DFT results

Task: estimate the HSE06 result for monoclinic BaSrAu₂Sn (space group C2, monoclinic).
Answer: calculated band-gap energy 0.00 eV

Task: estimate the r²SCAN+D3(BJ)+SOC result for VMoSSe3 (space group P3m1).
Answer: magnetic moment 0.16 μ_B/atom